We ran r2SCAN+rVV10 on the etch step (*NH)SiF(CH3)2 + H2O(g) → *NH2 + SiF(CH3)2(OH)(g) (H2O breaking the last Si-N back bond) on hydroxylated α-cristobalite SiO$_{2}$(101) (4.9 OH/nm², single silanols) (1.63 nm² cell) (remark: not checked against measurements) and found that its adsorption energy before reaction (negative if bound) is -0.58 eV, its reaction energy (from the separated reactants to the separated products) is -0.09 eV, its reaction energy (from the separated reactants to the adsorbed products, before desorption) is -0.73 eV and its desorption energy of the gaseous product is 0.64 eV.